With GW (G0W0 from r²SCAN), we obtain for Zn2PbSTe2 [Imm2] a calculated minimum direct band gap of 2.025 eV. With r²SCAN+D3(BJ), we obtain for CdI2-type hafnium ditelluride (+2.4% shear strain between [11-20] and [0001]) a calculated E_gap of 0.00 eV.